Simulation summary

ScAs(100) grown on AgAuF4(100)
functional: r²SCAN+rVV10
remark: this method failed a lab check: work of separation
work of separation (WoS): 1.94 J/m^2

NiTiO3(0001) grown on GeSb2Te4(0001)
functional: r²SCAN+rVV10
work of separation (WoS): 0.51 J/m^2
d_min (film–substrate): 2.88 Å
interfacial dipole shift: 0.39 eV

Rh(111) on baddeleyite-type ZrO2(−111)
functional: r²SCAN+rVV10
remark: this method failed a lab check: a work of adhesion's change between two substrates
interfacial cleavage energy: 1.46 J/m^2
work of adhesion (capped at twice the metal surface energy): 1.46 J/m^2
equilibrium contact angle: 117 °

CuPd(110) on MgCO3(10−14)
functional: r²SCAN+rVV10
remark: this method failed a lab check: a work of adhesion's change between two substrates
interfacial cleavage energy: 0.60 J/m^2
work of adhesion (capped at twice the metal surface energy): 0.60 J/m^2
equilibrium contact angle: 134 °

ZrCoBi(110) grown on FeSi(110)
functional: r²SCAN+rVV10
work of separation (WoS): 3.67 J/m^2
d_min (film–substrate): 2.36 Å
interfacial dipole shift: -1.89 eV

P-4m2 CdZnTe2(100) [zincblende (110)] on F-43m BP(110)
functional: r²SCAN+rVV10
work of separation (WoS): 0.90 J/m^2
d_min (film–substrate): 2.34 Å
interfacial dipole shift: -0.80 eV

Fm-3m NiSi2(110) on P2/c InNbO4(110)
functional: r²SCAN+rVV10
remark: this method failed a lab check: work of separation
work of separation (WoS): 1.42 J/m^2

Ti2AlC(0001) grown on Cu2HgSiS4(010)
functional: r²SCAN+rVV10
remark: this method failed a lab check: work of separation
work of separation (WoS): 3.03 J/m^2

InP(110) grown on AlGaAs2(112) [zincblende (110)], fit 2
functional: r²SCAN+rVV10
interfacial separation energy per unit area: 1.83 J/m^2
closest approach of atoms across the junction: 2.35 Å
potential step due to the interface dipole: -0.11 eV

NaMgF3(001) grown on CaF2(110)
functional: r²SCAN+rVV10
work of separation (WoS): 0.77 J/m^2
d_min (film–substrate): 2.25 Å
interfacial dipole shift: 0.21 eV

Ti2O(0001) grown on Nd2O3(0001)
functional: r²SCAN+rVV10
remark: this method failed a lab check: work of separation
work of separation (WoS): 2.51 J/m^2

F-43m ZnSe(111)A on Pnma Ca2Si(001)
functional: r²SCAN+rVV10
work of separation (WoS): 1.29 J/m^2
d_min (film–substrate): 2.37 Å
interfacial dipole shift: 1.35 eV